DFT results

crystal  symmetry  method  remark  highest-frequency Γ mode without LO–TO splitting [1/cm]
Al₂NP  #160  PET-MAD-S 1.6+D3(BJ) (machine-learned potential)  without LO-TO splitting  683